compound & theory & remark & log10 k$_{HPL}$ at 100 °C (k in cm³/molecule/s) & log10 k$_{HPL}$ at 200 °C (k in cm³/molecule/s) & log10 k$_{HPL}$ at 300 °C (k in cm³/molecule/s) & log10 k$_{HPL}$ at 400 °C (k in cm³/molecule/s) \\
\hline
gas-phase reaction Ga(CH$_3$)$_3$ + HBr → Ga(CH$_3$)$_2$Br + CH$_4$ & transition-state theory with Eckart tunneling on CCSD(T)//ωB97X-D3(BJ) & the same calculation in ωB97M-V missed its lab check on rates; its basis overbinds saddles with such heavy atoms, so the barrier is probably too low & -15.5 & -14.9 & -14.6 & -14.3 \\
gas-phase ligand exchange Ta((CH3)3CN)(N(CH3)2)3 + Al(CH3)3 → Ta((CH3)3CN)(N(CH3)2)2(CH3) + Al(N(CH3)2)(CH3)2 & transition-state theory with Eckart tunneling on ωB97M-V//ωB97X-D3(BJ) & not checked against measurements; overstated, as the saddle lies below the reactants; the pair may be trapped as a complex & -14.6 & -15.1 & -15.4 & -15.6 \\